Relaxed structures from a DFT study of Te on As's site at the perfect screw dislocation in GaAs (F-43m)

They can include metastable forms and reference structures, such as a clean host or a free molecule. Learned potentials proposed many of the starting structures, and made any amorphous part.

The defect in the dipole's cell (As287Ga288Te, net moment 1 μB), relaxed in r2SCAN:
576
Lattice="21.2493 -19.6576 2.0034 20.655 19.6576 -2.0062 0 0 16.0337" pbc="T T T"
Ga 30.104 10.234 -0.967
As 13.842 9.343 -0.757
As 27.774 9.466 -0.751
Ga 13.839 6.889 -0.683
As 25.466 6.178 -0.558
Ga 16.156 10.176 -0.601
Ga 23.124 10.261 -0.566
As 16.155 12.632 -0.567
Ga 25.429 13.562 -0.592
As 18.511 6.121 -0.507
Ga 20.821 6.963 -0.487
As 20.811 9.419 -0.53
As 23.115 12.718 -0.506
Ga 18.464 13.474 -0.475
Ga 18.539 3.669 -0.363
As 18.441 15.928 -0.329
Ga 20.74 16.785 -0.296
Ga 33.936 0.388 -0.017
Ga 40.729 0.402 0.024
As 20.662 19.234 -0.031
Ga 5.79 0.484 0.112
As 25.699 -3.656 0.383
Ga 14.121 -2.957 0.38
As 5.688 2.923 0.385
Ga 36.002 3.631 0.444
Ga 28.011 -2.806 0.472
Ga 29.899 0.626 0.572
As 33.693 2.781 0.643
Ga 8.004 3.695 0.619
As 11.852 -3.884 0.693
As 8.009 6.16 0.731
As 30.405 -6.947 0.832
Ga 11.81 -6.298 0.774
Ga 31.283 6.96 0.914
As 10.337 9.396 0.977
As 31.29 9.417 0.988
As 9.458 -6.969 1.123
Ga 10.33 6.936 1.059
Ga 32.721 -6.167 1.198
As 28.932 6.279 1.236
Ga 12.67 10.161 1.205
As 32.706 -3.687 1.289
As 12.727 2.781 1.327
Ga 28.941 3.864 1.335
Ga 26.612 10.287 1.293
As 15.019 6.085 1.366
As 17.327 9.374 1.42
As 24.295 9.455 1.422
As 26.614 12.747 1.365
Ga 14.988 13.439 1.428
Ga 7.042 -2.767 1.528
Ga 15.031 3.628 1.516
As 21.989 6.155 1.525
Ga 17.333 6.919 1.473
Ga 24.3 6.999 1.451
Ga 19.639 10.215 1.474
As 19.629 12.669 1.523
Ga 21.937 13.514 1.522
As 4.74 -3.637 1.585
Ga 35.039 -2.941 1.583
As 26.659 2.908 1.595
As 10.712 -0.569 1.659
As 19.708 2.849 1.679
Ga 22.01 3.699 1.665
As 21.903 15.966 1.678
Ga 12.945 0.367 1.915
Ga 26.582 0.434 1.905
As 17.498 -0.456 2.019
As 34.957 -0.499 1.992
As 24.319 -0.398 1.987
Ga 2.284 0.44 2.004
Ga 19.789 0.402 1.962
Ga 37.262 0.376 2.034
As 6.96 -0.332 2.094
As 20.008 -16.806 2.295
Ga 22.311 -15.952 2.309
As 22.193 -3.693 2.284
Ga 17.569 -2.906 2.271
Ga 24.493 -2.838 2.32
As 22.284 -13.498 2.445
As 19.921 -6.988 2.441
Ga 22.231 -6.145 2.443
As 15.268 -3.753 2.402
As 37.181 2.818 2.398
Ga 4.535 3.731 2.406
Ga 17.633 -12.736 2.495
Ga 24.596 -12.662 2.516
As 17.622 -10.281 2.545
As 24.593 -10.203 2.545
Ga 19.935 -9.443 2.492
Ga 15.279 -6.206 2.539
As 15.318 -13.569 2.598
As 26.91 -6.903 2.601
As 29.259 -3.62 2.606
Ga 10.611 -2.914 2.613
Ga 26.907 -9.36 2.676
As 9.176 3.011 2.72
Ga 12.965 -9.476 2.762
As 12.968 -7.026 2.775
Ga 29.241 -6.095 2.777
Ga 32.475 3.664 2.783
As 32.475 6.123 2.851
Ga 30.109 10.254 3.045
Ga 9.077 0.607 3.067
Ga 29.959 0.674 3.08
As 11.524 6.102 3.132
As 33.927 -7.047 3.193
Ga 8.288 -6.098 3.191
Ga 11.525 3.636 3.227
Ga 31.557 -2.905 3.337
As 30.119 3.078 3.315
Ga 13.845 6.903 3.33
Ga 27.765 7.039 3.287
As 13.84 9.36 3.255
As 27.775 9.488 3.276
As 8.314 -3.628 3.363
Ga 16.157 10.18 3.408
Ga 23.121 10.254 3.443
As 16.154 12.636 3.443
Ga 25.425 13.552 3.41
As 18.503 6.111 3.502
As 25.46 6.193 3.453
Ga 20.815 6.956 3.52
As 20.808 9.412 3.478
As 23.113 12.709 3.501
Ga 18.463 13.477 3.535
As 36.229 -3.764 3.568
Ga 3.547 -2.832 3.648
As 16.217 2.808 3.582
Ga 18.528 3.655 3.648
Ga 25.477 3.738 3.574
Ga 38.53 -2.911 3.696
As 23.175 2.891 3.691
As 18.438 15.932 3.683
Ga 20.737 16.788 3.717
As 27.854 -0.333 3.915
As 38.481 -0.459 3.969
As 3.39 -0.393 3.989
As 20.939 -0.426 3.994
Ga 16.262 0.37 3.963
Ga 23.208 0.442 3.965
Ga 40.767 0.402 4.012
As 20.656 19.237 3.998
As 13.935 -0.484 4.067
Ga 5.656 0.44 4.074
Ga 33.898 0.381 4.09
As 23.481 -16.77 4.289
Ga 18.835 -15.996 4.335
As 18.732 -3.729 4.29
Ga 21.03 -2.874 4.259
As 31.66 -0.561 4.329
Ga 18.759 -6.181 4.439
As 25.685 -3.639 4.388
Ga 14.078 -2.928 4.388
As 5.71 2.907 4.394
As 18.804 -13.54 4.478
As 25.762 -13.474 4.527
Ga 21.116 -12.697 4.459
As 21.105 -10.24 4.498
Ga 23.42 -9.4 4.533
As 16.451 -7.021 4.529
As 23.409 -6.943 4.472
Ga 27.988 -2.772 4.451
Ga 35.994 3.637 4.466
Ga 14.148 -12.755 4.65
Ga 16.458 -9.474 4.567
Ga 25.723 -6.099 4.56
Ga 28.075 -12.656 4.697
As 14.146 -10.305 4.717
As 28.076 -10.204 4.702
As 11.744 -3.661 4.679
As 33.687 2.794 4.665
Ga 7.998 3.831 4.678
As 30.412 -6.972 4.841
Ga 11.759 -6.145 4.775
As 7.987 6.252 4.754
Ga 30.404 -9.428 4.929
Ga 31.275 6.954 4.921
As 10.341 9.404 4.985
As 31.286 9.412 4.993
As 9.45 -6.941 5.14
Ga 10.334 6.948 5.065
Ga 32.764 -6.3 5.182
As 32.808 -3.88 5.245
Ga 12.672 10.161 5.235
As 28.942 6.214 5.255
Ga 26.598 10.301 5.307
As 12.721 2.732 5.367
Ga 28.925 3.766 5.377
As 15.014 6.068 5.377
As 17.325 9.371 5.428
As 24.289 9.453 5.435
As 26.597 12.75 5.38
Ga 14.989 13.437 5.443
Ga 7.061 -2.809 5.503
Ga 15.029 3.604 5.535
As 21.982 6.158 5.536
Ga 17.329 6.912 5.483
Ga 24.292 6.997 5.465
Ga 19.639 10.213 5.483
As 19.633 12.67 5.53
Ga 21.944 13.518 5.53
As 4.746 -3.653 5.586
Ga 35.078 -2.959 5.585
As 26.626 2.933 5.597
Ga 9.041 0.555 5.673
As 19.706 2.85 5.687
Ga 22.008 3.704 5.674
As 21.915 15.973 5.684
Ga 19.77 0.401 5.947
Ga 26.674 0.488 5.869
As 17.491 -0.463 5.97
As 35.137 -0.511 5.954
As 6.833 -0.388 6.025
As 24.388 -0.381 5.985
Ga 37.381 0.375 6.025
Ga 12.851 0.327 6.132
Ga 2.29 0.439 6.052
As 20.013 -16.809 6.302
Ga 22.314 -15.959 6.314
As 22.199 -3.685 6.299
Ga 17.559 -2.91 6.268
Ga 24.498 -2.824 6.334
As 15.26 -3.761 6.384
As 37.198 2.809 6.398
Ga 4.532 3.728 6.389
As 22.288 -13.505 6.452
Ga 17.632 -12.733 6.507
Ga 24.598 -12.664 6.526
Ga 19.936 -9.439 6.504
As 19.924 -6.983 6.454
Ga 15.276 -6.214 6.535
Ga 22.235 -6.14 6.454
As 15.318 -13.564 6.618
As 17.623 -10.277 6.559
As 24.588 -10.211 6.552
As 26.897 -6.933 6.602
As 29.22 -3.664 6.574
Ga 12.96 -9.478 6.738
Ga 26.906 -9.39 6.677
As 12.959 -7.024 6.723
As 9.171 2.868 6.653
Ga 29.219 -6.122 6.772
Ga 10.61 -3.014 6.827
Ga 32.43 3.648 6.797
As 31.636 -0.59 6.908
As 32.457 6.112 6.86
Ga 31.56 -3.026 7.128
As 10.696 -0.59 7.083
As 11.508 6.099 7.136
Ga 30.103 10.241 7.054
As 33.929 -7.052 7.234
Ga 8.267 -6.104 7.213
Ga 11.48 3.637 7.203
As 30.105 2.917 7.323
Ga 13.84 6.885 7.338
Ga 27.758 7.045 7.271
As 13.844 9.339 7.265
As 27.769 9.486 7.274
As 8.271 -3.647 7.404
Ga 16.156 10.175 7.418
Ga 25.429 13.562 7.43
As 18.511 6.122 7.514
As 25.459 6.189 7.463
Ga 20.82 6.964 7.534
As 20.81 9.42 7.49
Ga 23.123 10.262 7.455
As 16.155 12.631 7.454
As 23.115 12.719 7.514
Ga 18.464 13.473 7.544
As 36.231 -3.769 7.591
As 16.241 2.814 7.601
Ga 25.475 3.733 7.611
Ga 38.527 -2.914 7.713
Ga 3.562 -2.825 7.652
As 23.17 2.89 7.7
Ga 18.539 3.67 7.659
As 18.441 15.927 7.692
Ga 20.74 16.783 7.723
As 27.733 -0.405 7.932
Ga 33.798 0.322 7.877
Ga 23.208 0.439 7.949
As 38.474 -0.466 8.01
As 3.491 -0.382 8.008
As 20.918 -0.421 7.993
Ga 16.426 0.379 7.971
Ga 40.748 0.401 8.038
As 20.664 19.232 7.991
As 14.185 -0.506 8.057
Ga 5.793 0.483 8.131
Ga 29.92 0.597 8.201
As 23.477 -16.768 8.302
Ga 18.841 -15.991 8.343
As 18.719 -3.723 8.297
Ga 21.02 -2.87 8.265
Ga 18.75 -6.178 8.447
As 25.684 -3.663 8.393
Ga 14.122 -2.955 8.399
As 5.69 2.922 8.402
As 18.809 -13.539 8.485
As 25.764 -13.475 8.539
Ga 21.118 -12.698 8.465
As 21.106 -10.244 8.506
Ga 23.419 -9.406 8.542
As 16.439 -7.016 8.539
As 23.406 -6.952 8.481
Ga 27.996 -2.823 8.465
Ga 35.974 3.603 8.457
Ga 16.446 -9.472 8.577
Ga 25.719 -6.117 8.565
As 33.664 2.73 8.633
Ga 8.005 3.695 8.636
Ga 14.129 -12.746 8.661
Ga 28.071 -12.637 8.741
As 14.124 -10.283 8.725
As 28.074 -10.189 8.727
As 11.853 -3.881 8.711
As 8.01 6.16 8.748
As 30.405 -6.964 8.842
Ga 11.811 -6.296 8.793
Ga 30.408 -9.424 8.939
Ga 31.283 6.959 8.933
As 10.335 9.398 8.995
As 31.29 9.416 9.006
As 9.459 -6.963 9.142
Ga 10.33 6.938 9.077
Ga 32.729 -6.203 9.175
As 32.742 -3.743 9.212
As 28.935 6.265 9.242
Ga 12.667 10.17 9.223
As 12.727 2.783 9.346
Ga 28.949 3.845 9.329
Ga 26.612 10.289 9.323
As 15.018 6.089 9.389
As 17.324 9.377 9.441
As 24.294 9.457 9.444
As 26.614 12.748 9.388
Ga 14.979 13.449 9.442
Ga 7.041 -2.766 9.547
Ga 15.03 3.631 9.537
As 21.989 6.156 9.547
Ga 17.332 6.921 9.493
Ga 24.299 7.001 9.475
Ga 19.637 10.216 9.494
As 19.625 12.671 9.544
Ga 21.934 13.515 9.542
As 4.74 -3.637 9.606
Ga 35.047 -2.933 9.581
As 26.664 2.904 9.597
As 10.711 -0.568 9.677
As 19.71 2.849 9.7
Ga 22.012 3.7 9.689
As 21.9 15.967 9.7
As 34.937 -0.489 9.908
Ga 12.945 0.368 9.934
Ga 26.603 0.432 9.912
As 17.499 -0.455 10.042
As 24.334 -0.398 9.997
Ga 2.286 0.439 10.024
Ga 19.791 0.403 9.991
Ga 37.248 0.368 10.007
As 6.959 -0.332 10.115
As 20.01 -16.808 10.314
Ga 22.312 -15.953 10.327
As 22.195 -3.694 10.302
Ga 17.569 -2.906 10.291
Ga 24.497 -2.838 10.338
As 15.269 -3.753 10.421
As 37.167 2.807 10.409
Ga 4.535 3.731 10.424
As 22.283 -13.5 10.463
Ga 17.623 -12.747 10.512
Ga 24.594 -12.665 10.534
Ga 19.931 -9.447 10.509
As 19.92 -6.991 10.458
Ga 22.23 -6.146 10.46
As 15.306 -13.588 10.613
As 17.618 -10.288 10.562
As 24.589 -10.208 10.562
As 26.902 -6.917 10.613
Ga 15.279 -6.207 10.557
As 29.25 -3.656 10.584
Ga 10.611 -2.913 10.631
Ga 26.902 -9.369 10.691
Ga 30.015 0.629 10.738
As 9.176 3.012 10.738
Ga 12.965 -9.476 10.781
As 12.969 -7.027 10.793
Ga 29.231 -6.116 10.782
Ga 32.471 3.637 10.771
As 32.474 6.102 10.861
Ga 9.077 0.608 11.085
Ga 30.11 10.248 11.064
As 33.919 -7.038 11.205
Ga 8.288 -6.097 11.211
Ga 31.574 -2.964 11.192
Ga 11.524 3.64 11.245
As 11.523 6.107 11.15
As 30.131 2.998 11.272
Ga 13.841 6.915 11.35
Ga 27.781 7.01 11.306
As 13.833 9.376 11.278
As 27.782 9.466 11.296
As 8.315 -3.627 11.382
Ga 16.152 10.189 11.426
Ga 25.424 13.553 11.43
As 18.503 6.111 11.52
As 25.467 6.186 11.47
Ga 20.814 6.957 11.539
As 20.807 9.412 11.496
Ga 23.12 10.254 11.463
As 16.143 12.645 11.461
As 23.112 12.709 11.519
As 36.215 -3.752 11.584
As 16.217 2.808 11.601
Ga 25.492 3.73 11.585
Ga 18.455 13.483 11.554
Ga 38.519 -2.907 11.712
Ga 3.544 -2.832 11.668
As 23.188 2.886 11.709
Ga 18.528 3.655 11.667
As 18.425 15.939 11.702
Ga 20.727 16.791 11.736
As 31.695 -0.64 11.845
As 27.947 -0.323 11.872
As 38.456 -0.456 11.968
As 3.388 -0.393 12.01
As 20.962 -0.425 12.016
Ga 16.261 0.369 11.983
Ga 23.241 0.437 11.989
Ga 33.885 0.355 12.036
Ga 40.748 0.401 12.024
As 20.639 19.239 12.014
As 13.934 -0.484 12.085
Ga 5.654 0.44 12.094
As 23.482 -16.771 12.306
Ga 18.822 -16 12.349
As 18.738 -3.729 12.309
Ga 21.037 -2.874 12.278
As 25.706 -3.636 12.399
Ga 14.077 -2.928 12.406
Ga 28.013 -2.757 12.429
As 5.71 2.908 12.412
As 18.799 -13.544 12.494
As 25.762 -13.474 12.544
Ga 21.112 -12.698 12.476
As 21.104 -10.241 12.515
Ga 23.419 -9.4 12.549
As 16.452 -7.024 12.546
As 23.412 -6.941 12.488
Ga 18.761 -6.182 12.456
Ga 35.97 3.619 12.481
Ga 16.456 -9.478 12.583
Ga 25.729 -6.097 12.574
Ga 14.142 -12.764 12.664
Ga 28.076 -12.654 12.714
As 14.144 -10.312 12.733
As 28.077 -10.201 12.718
As 11.744 -3.663 12.697
As 33.663 2.765 12.67
Ga 7.998 3.834 12.696
Ga 11.758 -6.148 12.793
As 7.988 6.255 12.772
Ga 30.403 -9.419 12.945
As 30.411 -6.963 12.856
Ga 31.281 6.934 12.934
As 10.338 9.415 13.004
As 31.287 9.396 13.009
Ga 10.334 6.956 13.083
As 9.45 -6.946 13.158
Ga 32.76 -6.266 13.194
As 32.78 -3.841 13.224
As 28.964 6.148 13.264
Ga 12.663 10.19 13.257
Ga 26.602 10.292 13.321
As 12.72 2.732 13.383
Ga 28.965 3.675 13.394
As 15.013 6.07 13.392
As 17.323 9.373 13.443
As 26.599 12.743 13.396
Ga 7.06 -2.809 13.52
Ga 17.327 6.914 13.499
Ga 24.297 6.99 13.481
As 24.292 9.448 13.45
Ga 19.637 10.216 13.499
As 19.63 12.673 13.545
Ga 14.979 13.447 13.463
Ga 21.941 13.52 13.546
As 4.746 -3.652 13.604
Ga 35.056 -2.945 13.603
As 26.644 2.92 13.61
Ga 15.027 3.606 13.551
As 21.986 6.155 13.551
Ga 9.041 0.555 13.69
As 19.711 2.848 13.702
Ga 22.015 3.701 13.688
As 21.912 15.975 13.698
Ga 26.768 0.481 13.865
As 17.497 -0.464 13.985
As 35.098 -0.49 13.967
As 6.833 -0.388 14.043
As 24.455 -0.38 14.002
Ga 19.778 0.399 13.961
Ga 37.357 0.369 14.031
Ga 12.848 0.327 14.148
Ga 2.278 0.44 14.069
As 20.006 -16.809 14.315
Ga 22.309 -15.96 14.328
As 22.215 -3.682 14.315
Ga 17.56 -2.911 14.283
Ga 24.52 -2.823 14.349
As 15.261 -3.763 14.4
As 37.192 2.809 14.412
Ga 4.531 3.73 14.406
As 22.286 -13.505 14.468
Ga 17.625 -12.739 14.524
Ga 24.597 -12.664 14.542
Ga 19.935 -9.44 14.521
As 19.928 -6.983 14.471
Ga 22.24 -6.138 14.471
As 15.31 -13.577 14.633
As 17.621 -10.281 14.575
As 24.589 -10.209 14.569
As 26.898 -6.93 14.619
Ga 15.276 -6.217 14.551
As 29.212 -3.654 14.598
Ga 26.907 -9.387 14.694
As 12.958 -7.03 14.739
As 9.171 2.869 14.67
Ga 12.959 -9.485 14.754
Ga 29.217 -6.115 14.789
Ga 10.609 -3.016 14.843
Ga 32.422 3.625 14.826
As 32.456 6.096 14.88
Te 31.638 -0.478 15.031
As 10.695 -0.591 15.1
Ga 8.267 -6.107 15.229
Ga 31.558 -3.1 15.176
Ga 11.48 3.638 15.219
As 11.508 6.101 15.151
As 33.909 -7.013 15.265
Ga 27.772 7.018 15.272
As 8.271 -3.65 15.421
As 30.108 2.874 15.414
As 36.211 -3.757 15.611
As 16.241 2.812 15.613
Ga 25.486 3.722 15.626
Ga 38.513 -2.906 15.735
Ga 3.56 -2.823 15.668
As 23.178 2.887 15.713
As 38.445 -0.459 16.033
As 3.487 -0.38 16.022
As 20.934 -0.421 16.003
As 27.778 -0.388 16
Ga 16.425 0.377 15.983
Ga 23.231 0.435 15.952
As 14.185 -0.507 16.07
As 23.474 -16.767 16.318
As 18.723 -3.722 16.312
Ga 21.025 -2.869 16.278
Ga 18.836 -15.991 16.357
As 18.808 -13.538 16.5
Ga 21.118 -12.697 16.48
As 21.108 -10.243 16.522
As 23.41 -6.948 16.499
Ga 18.751 -6.177 16.463
As 25.764 -13.472 16.555
Ga 16.445 -9.474 16.592
Ga 23.421 -9.403 16.559
As 16.439 -7.016 16.555
Ga 25.724 -6.11 16.585
Ga 14.127 -12.752 16.676
As 14.123 -10.287 16.741
As 28.076 -10.182 16.745
Ga 28.072 -12.632 16.758
Ga 30.409 -9.412 16.96
